{"formula": "Eu2In3Tb3", "sg": "P6_3/mcm, no. 193", "xc": "PBE+U", "formation energy [eV/atom]": -0.24}
{"formula": "Cs2I6PbSn", "sg": "P4/m, no. 83", "xc": "DFT-PBE", "formation energy [eV/atom]": -1.13}
{"formula": "NiMgTi2O6", "sg": "R3", "xc": "DFT-PBEsol", "formation energy [eV/atom]": -2.62}
{"formula": "Al3Ga2InN6", "sg": "Cm, no. 8", "xc": "DFT-PBEsol", "remark": "doubtful: it includes the strain energy of another functional's geometry", "formation energy [eV/atom]": -0.86}